First-principles data

Q: What does GGA-PBEsol give for BiInTi4N2 (space group P-6m2, hexagonal)?
A: The average DOS within approximately ±0.2 eV of the Fermi level is 0.651 states/eV per atom.

Task: estimate the r2SCAN+D4 result for the Ba2Li2PSb(11-20) surface (space group P-6m2, hexagonal) (9.4 Å thick).
Answer: ionization potential 3.00 eV

Q: What does GGA-PBEsol give for Ge3SSeTe (space group Cm, monoclinic)?
A: The unit cell dimension a is 7.047 Å, the lattice parameter b is 3.957 Å and the c is 9.615 Å.

Q: What does mBJ give for YSbO3 (space group R3m, rhombohedral)?
A: The directionally averaged hole effective mass (harmonic mean) is 2.708 mₑ.